Simulation summary

OH-terminated α-cristobalite SiO<sub>2</sub>(101) bearing 4.9 single Si–OH groups per square nanometer, Si atom (in C4H11OSi; bonded to O and 2 C, and to O of the surface) of the adsorbed product of the step O-H* + SiMe3(OEt) → O-SiMe2(OEt)* + CH4, at a coverage of 0.61/nm² | HSE06 ΔSCF on r2SCAN+rVV10 geometries (remark: not checked against measurements; the product may have lower forms) | core-level Si 2p3/2 binding-energy shift (relative to Si bonded to O and 3 C in gaseous SiMe3(OEt)): 1.37 eV